Calculated properties

Within MS-B86bl, cubic Al3Fe2Si (No. 227) is found to have a mean density of states in a window of roughly ±0.4 eV centred on EF of 0.533 states/eV per atom.
Within r2SCAN, orthorhombic Co5CuPt6 (No. 65) is found to have a mean density of states in a window of roughly ±0.4 eV centred on EF of 0.762 states/eV per atom, a spin polarization around the Fermi energy of -58.58 % and a largest atomic spin magnetic moment of 2.229 μ_B.